Simulation summary

HSE06 run on monoclinic diarsenic triselenide (C2/m), Mo_As, 4i site, CN = 6 (Se), mean d = 2.68 Å (remark: this charge state isn't settled) finished: dNN(Mo–Se) at q = +3 = 2.30 Å, Δr(Mo) from the lattice site, q = +3 = 0.04 Å, dNN(Mo–Se) at q = +1 = 2.57 Å, Δr(Mo) from the lattice site, q = +1 = 0.16 Å, dNN(Mo–Se) at q = 0 = 2.60 Å, Δr(Mo) from the lattice site, q = 0 = 0.17 Å
DD-RSH-CAM run on cristobalite-like germanium(IV) selenide (I4̄2d), Mo_Ge finished: dNN(Mo–Se) at q = -2 = 2.41 Å, Δr(Mo) from the lattice site, q = -2 = 0.48 Å, dNN(Mo–Se) at q = -3 = 2.51 Å, Δr(Mo) from the lattice site, q = -3 = 0.54 Å